- SnCo₂Sc₂ in No. 127, non-spin-polarized: r²SCAN bulk modulus 113 GPa
- Mn₅B₁₆ in No. 10: r²SCAN average volume per atom 7.4 Å^3/atom